Calculated properties

| Crystal | System | Method | Remark | Reaction energy [eV] |
|---|---|---|---|---|
| O vacancy near the interfaces of HfO2 over SiO2 on Si(110) | 0.5 Å into the amorphous SiO2 from interface 1, the upper (110) face of Si against SiO2, total charge 0, reaction: Si-Si + H2O → Si-OH + H-Si | r2SCAN meta-GGA | one path at one site in one model; not checked against measurements | -0.66 |
| a regular Si-O bond near the interface of amorphous Al2O3 on amorphous SiO2 | 0.4 Å into the amorphous Al2O3 from interface 1, total charge 0, reaction: Si-O + H2 → Si-H + H-O | RPBE | one path at one site in one model; not checked against measurements | 0.62 |
| N3≡Ga• dangling bond near the SiO2/GaN polar-face interfaces | 0.7 Å into the GaN from interface 1, the Ga face, (0001), of GaN against SiO2, total charge 0, reaction: among the atoms of Ga-H + H′2, a step that breaks Ga-O, Ga-H and H-H and forms Ga-H and H-H | r2SCAN meta-GGA | one path at one site in one model; the products have a lower arrangement; not checked against measurements | 0.62 |
| regular Ge-Ge bond site in the near-interface region of Ge(001) with a nitrided GeO2 dielectric | 1.1 Å into the Ge from interface 2, total charge 0, reaction: among the atoms of Ge-Ge + NH3, a step that breaks Ge-N, Ge-Ge and N-H and forms Ge-H, Ge-H, Ge-O and Ge-N | r2SCAN meta-GGA | one path at one site in one model; an end point may not be fully relaxed; the path dips below its start; not checked against measurements | 0.75 |
| a Si dangling bond (backed by one Ge, one O and one Si) near the interface of HfO2/SiO2 on Si0.5Ge0.5(001) strained to Si | 0.4 Å into the Si0.5Ge0.5 from interface 4, the lower (001) face of Si0.5Ge0.5 against SiO2, total charge 0, reaction: Si• + H2O → Si-OH + H | RPBE | one path at one site in one model; the released atom ends up bonded, not free; not checked against measurements | -0.11 |
| unsaturated bond on three-coordinate Si (nearest neighbors Ge, O and Si) near the boundary between SiO2 and the (001) face of Si0.5Ge0.5 strained to the lattice parameter of Si | 0.7 Å into the Si0.5Ge0.5 from interface 2, total charge 0, reaction: Si-H + H′2 → Si-H′ + HH′ | RPBE | one path at one site in one model; the reactants have a lower arrangement; the products have a lower arrangement; the same calculation in HSE06 missed its lab check | 0.08 |
| an As dangling bond (backed by two Ga and one In) near the interface of Al2O3 on In0.5Ga0.5As(110) | 1.1 Å into the In0.5Ga0.5As from interface 2, the lower (110) face of In0.5Ga0.5As against Al2O3, total charge -1, reaction: As-H + H in a bond of the channel → bare As + H2 | r2SCAN meta-GGA | one path at one site in one model; the reactants have a lower arrangement; the products have a lower arrangement; not checked against measurements | -0.94 |
| SiO2 on Si0.75Ge0.25(110) strained to Si | Si dangling bond (backed by three Si, a centre of the Pb family) near the interface, 0.7 Å into the Si0.75Ge0.25 from interface 2, total charge 0, reaction: Si-H + H2O → Si-OH + H2 | RPBE | one path at one site in one model; the bonds that change differ from those named; the reactants have a lower arrangement; the products have a lower arrangement; not checked against measurements | 0.10 |
| a regular Si-O bond near the interface of Si4O5N2 on Si(001) | 1.4 Å into the amorphous Si4O5N2 from interface 1, total charge 0, reaction: among the atoms of Si-O + H2, a step that breaks H-H and forms Si-H and O-H | r2SCAN meta-GGA | one path at one site in one model; the products have a lower arrangement; not checked against measurements | 1.63 |
| a Si dangling bond (backed by one Ge, one O and one Si) near the interface of HfO2/SiO2 on Si0.75Ge0.25(001) strained to Si | 0.6 Å into the Si0.75Ge0.25 from interface 1, the upper (001) face of Si0.75Ge0.25 against SiO2, total charge 0, reaction: Si-F → bare Si + F in a nearby bond | HSE06 hybrid DFT | one path at one site in one model; not checked against measurements | 2.31 |
| oxygen vacancy (V_O) close to the interface between amorphous HfO2 and amorphous SiO2 | 1.4 Å into the amorphous SiO2 from interface 2, total charge +1, reaction: H in the O vacancy → the vacancy + H on a nearby anion | HISS | one path at one site in one model; an end point may not be fully relaxed; may include a change elsewhere in the stack; the reactants have a lower arrangement; not checked against measurements | 1.07 |
| non-defect Si-O bond near the interface of a-SiO2 covered by a-Y2O3 | 0.7 Å into the amorphous SiO2 from interface 1, total charge 0, reaction: among the atoms of Si-O + a free H atom, a step that breaks Y-O, Y-O and Si-O and forms Y-O, Y-O, Y-O and O-H | r2SCAN meta-GGA | one path at one site in one model; an end point may not be fully relaxed; may include a change elsewhere in the stack; not checked against measurements | -0.50 |
| a C dangling bond (backed by three Si, a C adatom over a second-layer C) near the interface of SiO2 on the polar faces of 4H-SiC | 0.5 Å into the amorphous SiO2 from interface 1, the Si face, (0001), of 4H-SiC against SiO2, total charge +1, reaction: among the atoms of C-H + H on an anion, a step that breaks C-H and C-H and forms C-C, Si-C and H-H | HSE06 hybrid DFT | one path at one site in one model; this method missed its lab check | 2.10 |
| unsaturated bond on a Si atom bonded to three other Si atoms, close to the interface of Al2O3 on Si(001) | 0.5 Å into the Si from interface 2, the lower (001) face of Si against Al2O3, total charge 0, reaction: among the atoms of Si-Cl + H2O, a step that breaks Si-Cl, Al-O and O-H and forms Si-O, Al-Cl and O-H | r2SCAN meta-GGA | one path at one site in one model; the products have a lower arrangement; not checked against measurements | -0.54 |
| vacant O site near the junction of SiO2 with the (001) surface of Si | 0.0 Å into the Si from interface 1, total charge 0, reaction: among the atoms of Si-Si + HCl, a step that breaks Si-Si and Cl-H and forms Si-H, Si-H and Si-Cl | r2SCAN meta-GGA | one path at one site in one model; not checked against measurements | 0.54 |
| Si dangling bond back-bonded to two Si and one O near the HfO2/Si(001) interface | 0.6 Å into the Si from interface 2, the lower (001) face of Si against HfO2, total charge 0, reaction: Si• + H2O → Si-OH + H | HISS | one path at one site in one model; the released atom ends up bonded, not free; an end point may not be fully relaxed; the path dips below its start; not checked against measurements | -0.40 |
| V_O near the Al2O3/Al0.25Ga0.75N(0001) interface | 1.1 Å into the amorphous Al2O3 from interface 1, the Ga face, (0001), of Al0.25Ga0.75N against Al2O3, total charge 0, reaction: the O vacancy + H2 → 2 H on its cations | RPBE | one path at one site in one model; the start was held apart, and is no minimum; not checked against measurements | -1.87 |
| a regular Si-O bond near the interface of orthorhombic Hf0.5Zr0.5O2(100) on amorphous SiO2 | 0.6 Å into the amorphous SiO2 from interface 1, total charge 0, reaction: among the atoms of Si-O + NH3, a step that breaks Hf-O, Hf-O and N-H and forms Hf-O and O-H | RPBE | one path at one site in one model; not checked against measurements | 2.56 |
| an O vacancy near the interface of Al2SiO5 on GaN(0001) | 1.1 Å into the amorphous Al2SiO5 from interface 2, the N face, (000-1), of GaN against Al2SiO5, total charge 0, reaction: among the atoms of the O vacancy + H2, a step that breaks Al-Si and H-H and forms Al-H, Al-H, Al-H, O-Si and Si-H | HISS | one path at one site in one model; not checked against measurements | -0.25 |
| a regular Al-O bond near the interface of Al2O3 on Ge(001) | 0.9 Å into the amorphous Al2O3 from interface 1, the upper (001) face of Ge against Al2O3, total charge 0, reaction: Al-O + H2O → Al-OH + H-O | HSE06 hybrid DFT | one path at one site in one model; an end point may not be fully relaxed; the end is hardly a minimum; the path dips below its start; not checked against measurements | 0.46 |
| Ge dangling bond back-bonded to two Ge and one O near the HfO2/Ge(001) interface | 0.4 Å into the Ge from interface 2, the lower (001) face of Ge against HfO2, total charge 0, reaction: Ge-H + H′2 → Ge-H′ + HH′ | r2SCAN+rVV10 | one path at one site in one model; an end point may not be fully relaxed; the path dips below its start; not checked against measurements | 0.00 |
| interfacial As dangling bond (two Ga and one As back-bond) in Al2O3 on As-terminated GaAs(001) | 1.6 Å into the GaAs from interface 2, the lower As-terminated (001) face of GaAs against Al2O3, total charge 0, reaction: As-H + H′2 → As-H′ + HH′ | r2SCAN+rVV10 | one path at one site in one model; an end point may not be fully relaxed; the path dips below its end; not checked against measurements | 0.00 |